First-principles data

Formula  Symmetry  Theory  Relative contribution of phonon coherences to the lattice thermal conductivity at 300 K (BTE, r2SCAN+U) [%]  Mean phonon Γ/ω (r2SCAN+U, 300 K) [%]
Mn2Ge3O8  C2/m  Boltzmann equation in r²SCAN+U  3.78  1.7